Calculated properties

HSE06 hybrid DFT gives In5GaP4Sb2 (C222, no. 21) an E_form of -0.3 eV atom⁻¹.
DD-RSH-CAM gives NaPbIrH6 (P3m1, no. 156) a calculated E_gap of 3.4 eV.
r2SCAN+SOC gives Y2NBi (P4/nmm, no. 129) an electronic DOS in a window of about ±0.2 eV centered on the Fermi energy of 0.072 states/eV per atom.
N12 gives antiperovskite Sr3SnO (Pm-3m) (-1.2% biaxial strain in the (001) plane) an energy difference ΔE with respect to the unstrained lattice of 2.984 meV/atom and an average in-plane stress (σxx + σyy)/2 (tensile > 0) of -1.346 GPa.